Simulation summary

According to r²SCAN with HSE06 band edges, a TiAl/InAs(100) Schottky junction (remark: this method failed a lab check: a barrier's change between two contacts on one III–V crystal; this method failed a lab check: a barrier's change between two nitrides or other such compounds on Si or Ge) has an electron injection barrier of -0.520 eV and a hole injection barrier of 0.769 eV. According to r²SCAN+rVV10 with HSE06 band edges, C2/m CuAl(001) on P-3m1 Ge2Sb2Te5(0001) (remark: this method failed a lab check: a barrier's change between two metals on one substrate) has an electron injection barrier of 0.128 eV and a hole injection barrier of 0.205 eV.